Pr3Si2S8Cl [C2/c, #15] by r2SCAN shifted to the HSE06 gap => refractive index in the long-wavelength limit 2.35, high-frequency dielectric constant 5.50, RI at 589 nm 2.45, long-wavelength birefringence 0.050, 589 nm birefringence 0.064, ν_d 18
Rb2Cu2ThTe4 [C2/m] by r2SCAN+rVV10 => effective electron mass in the b direction 0.40 m_0, effective mass of electrons at an angle of 2° to the crystallographic c axis 0.44 m_0, effective mass of conduction electrons along a direction inclined 2° to the reciprocal lattice vector a* 4.3 m_0
Cs2UBr6Cl [R-3, #148] by r2SCAN+U => effective mass of electrons in the (001) plane 5.7 m_0, c-axis electron effective mass 8.9 m_0
Na2BiPuS4 [P2/m, #10] by r2SCAN shifted to the HSE06 gap => n(589 nm, E ⊥ ab) 2.42, n (E ∥ a, λ = 589 nm) 2.63, refractive index along the b axis at 589 nm 2.69
Na2NpMoO6 [P21/c, #14] by r2SCAN shifted to the HSE06 gap => principal index of refraction at λ = 589 nm with vibration direction 7° from c 2.90, refractive index along the b axis at 589 nm 3.39, n(589 nm) nearly ⊥ bc 4.10
CaAu4Sn5 [Immm, #71] by r2SCAN meta-GGA => ρλ figure of merit along the worst transport axis 28.0 ×10⁻¹⁶ Ω m²
Tl2MgNp3O12 [P-1, #2] by r2SCAN+U => fully spin-polarised energy range at the top of the valence band 0.11 eV, CBM offset between the two spin channels 0.01 eV
La6CuSe5 [C2/m, #12] by r2SCAN+rVV10 => ρλ figure of merit along the worst transport axis 41.5 ×10⁻¹⁶ Ω m²